Simulation summary

compound & symmetry & system & method & result \\
\hline
Ta$_4$Pt & I4/m, tetragonal & - & PBEsol & average DOS within approximately ±0.2 eV of the Fermi level 0.737 states/eV per atom; polycrystalline shear modulus in the Voigt-Reuss-Hill approximation 82.63 GPa; Hill-averaged Young's modulus 221.4 GPa; elastic constant C$_{11}$ 336.1 GPa; elastic constant C$_{12}$ 168.0 GPa; elastic constant C$_{13}$ 188.5 GPa \\
BaPdCuSb$_2$ & P4/nmm, tetragonal & (100) slab, slab thickness = 9.3 Å & r²SCAN & average nearest-neighbour interatomic distance 2.761 angstrom; film thickness t from the outermost nuclear positions 7.290 angstrom; min. internuclear distance 2.563 angstrom \\